## V₃TiC₂Ge₂ [P3m1], point defect Vac_V⁰ (site 3 of 3), 32-atom supercell, elemental reference states
vdW-DF3-opt1 results
remark: doubtful: it includes the strain energy of another functional's geometry
formation energy: 3.4 eV

## 2H-molybdenum disulphide, point defect Li_Mo, 1-in-8 replacement
MS-B86bl results
remark: doubtful: it includes the strain energy of another functional's geometry
ΔE_sub: 4.6 eV

## VRb₂F₅ [Immm]
r2SCAN results
maximum site-projected spin moment: 1.866 μB

## In₂Ag₂STe₃ [C2]
r2SCAN results
K_0: 44 GPa

## PtFeZr₂Sb₂ [I4̄2d], point defect V_Pt⁰, 24-atom supercell, elemental reference states
PBEsol results
formation energy: 2.4 eV

## cadmium cyanamide (CdCN₂) [R3̄m], point defect B_C, 1-in-16 replacement
HSE06 results
calculated largest spacing between adjacent energy levels near the Fermi level: 3.513 eV
calculated electronic gap between occupied and empty levels: 0.000 eV

## Pd₂PtTe₄Se₂ [Cm], point defect S_Se (next to 3 Pd), 1-in-6 replacement
optB86b-vdW results
remark: doubtful: it includes the strain energy of another functional's geometry
ΔE_sub: 0.0 eV

## VUC₂ [Pnma], (100)-oriented surface, film thickness 11.0 Å
PBEsol results
N(E) within ~0.2 eV of E_F: 1.038 states/eV per atom
degree of spin polarisation around E_F: 16.02 %